First-principles data

| Formula | Case | Method | Remark | BE(Al 2p3/2) relative to E_vac of the surface prior to adsorption (single-line experimental calibration) [eV] |
|---|---|---|---|---|
| bare amorphous Al2O3 | surface Al atom (bonded to 5 O; 3.0 Å below the adsorbate-free surface's top heavy atom) beside reacted InMe3 (split into C2H6In (on O) and CH3 (on Al)), coverage 0.90 per nm² | r²SCAN ΔSCF on r²SCAN+rVV10 geometries | its lab check passed, but had no case like this; one small patch, and a learned potential made the glass; its calibration, in a metal, may not carry over; other products may be lower | 80.03 |